First-principles data

## hexagonal PbAuSb [P6<sub>3</sub>mc, No. 186]
r2SCAN+rVV10 results
unscreened plasma energy of free electrons: 3.52 eV
lowest plasmon: 12.69 eV
plasmonic quality −ε1/ε2 at 633 nm: 0.18
sunlight absorbed by an opaque piece: 38 %
daylight through a 10 nm film: 16 %
width of hyperbolic range: 0.00 eV

## hexagonal VHf<sub>2</sub>B<sub>6</sub> [P6/mmm, No. 191]
r²SCAN results
calculated band gap with spin-orbit coupling: 0.00 eV